Compound  Symmetry  Method  Bulk modulus [GPa]
HfMnO3  R-3  r2SCAN+U+rVV10  165
Zn2SiO4  R-3  r2SCAN  138
Hf5Mg6N12Sc  P2/m  LDA  200
RbY21Ni14Si14Cl14  P-3  r2SCAN+rVV10  28